Calculated properties

Cl-precovered Ir(111) (7.8 Cl per nm²) with adsorbed N₂O, in-plane cell area 1.03 nm²; rev-vdW-DF2 (remark: the search may have missed a lower arrangement of the layer; a rough estimate, and no saddle); molecular penetration barrier of the covering layer, gas-phase reference 0.17 eV
Sc(N(CH3)2)3 adsorbed on Al/Sc-terminated Al3Sc(111) precovered with 5.4 C2H5 per nm², in-plane cell area 2.03 nm²; RPBE//rev-vdW-DF2 (remark: a rough estimate, and no saddle; the path's top lies elsewhere); molecular penetration barrier of the covering layer, gas-phase reference 4.93 eV
Al(CH₃)₃ on CH₃/Rh(111) at a precoverage of 7.0 CH₃/nm², in-plane cell area 1.01 nm²; r2SCAN+rVV10//rev-vdW-DF2 (remark: the slab's lower magnetic state isn't used; a rough estimate, and no saddle; the path's top lies elsewhere); molecular penetration barrier of the covering layer, gas-phase reference 0.40 eV
Cl-precovered Mo(110) (8.0 Cl per nm²) with adsorbed Al(CH₃)₃, in-plane cell area 1.12 nm²; RPBE//rev-vdW-DF2 (remark: a rough estimate, and no saddle; the path's top lies elsewhere); molecular penetration barrier of the covering layer, gas-phase reference 1.98 eV